second intermediate state on the reaction path for Hf–O bond rupture by H3PO4 in water-solvated Hf(OH)F2-OHf(OH)3 (cluster model for HfO2), 3 further explicit waters, etchant at 1 mol/L, a path on which the metal first binds the new group; at this point: with the bond whole and a new group other than water on the metal; ωB97M-V/SMD//B3LYP-D4; Wiberg index of the scissile Hf–O bond to the leaving group: 0.30; net atomic charge of the hafnium centre from intrinsic atomic orbitals: 1.90 e; net atomic charge of the leaving O from IAO population analysis: -0.69 e
the third transition state in the aqueous cleavage of the Hf-O bond of Hf(OH)F2-OHf(OH)3 (a cluster model of HfO2) by HF with H3O⁺, 3 further explicit waters, etchant at 1 mol/L, its parts already together, a path on which the metal first binds the new group; at this point: Hf-O breaks; ωB97M-V/SMD//B3LYP-D4; Wiberg index of the scissile Hf–O bond to the leaving group: 0.12; net atomic charge of the hafnium centre from intrinsic atomic orbitals: 1.88 e; net atomic charge of the leaving O from IAO population analysis: -0.81 e
the intermediate in the aqueous cleavage of the Hf-O bond of HfF3-OHf(OH)3 (a cluster model of HfO2) by HCl, 3 further explicit waters, etchant at 1 mol/L, its parts already together, a path on which the metal first binds the new group; at this point: with the bond whole and a new group other than water on the metal; ωB97M-V/SMD//B3LYP-D4; Wiberg index of the scissile Hf–O bond to the leaving group: 0.52; net atomic charge of the hafnium centre from intrinsic atomic orbitals: 1.75 e; net atomic charge of the leaving O from IAO population analysis: -0.80 e; Wiberg index of the Hf–Cl bond just formed: 0.74
the second intermediate in the aqueous cleavage of the Hf-O bond of Hf(OH)3-OHf(OH)3 (a cluster model of HfO2) by HF, 4 further explicit waters, etchant at 1 mol/L, a path on which the metal first binds the new group; at this point: with the bond whole and a new group other than water on the metal; ωB97M-V/SMD//B3LYP-D4; Wiberg index of the scissile Hf–O bond to the leaving group: 0.21; net atomic charge of the hafnium centre from intrinsic atomic orbitals: 1.77 e; net atomic charge of the leaving O from IAO population analysis: -0.68 e; Wiberg index of the Hf–F bond just formed: 0.62
third transition state in the aqueous cleavage of the Hf-O bond of Hf(OSiH3)2(OH)-OSiH3 (a cluster model of a silicate of Hf) by H3PO4, 3 further explicit waters, etchant at 1 mol/L, a path on which the metal first binds the new group; at this point: Hf-O breaks; ωB97M-V/SMD//B3LYP-D4; Wiberg index of the scissile Hf–O bond to the leaving group: 0.12; net atomic charge of the hafnium centre from intrinsic atomic orbitals: 1.74 e; net atomic charge of the leaving O from IAO population analysis: -0.88 e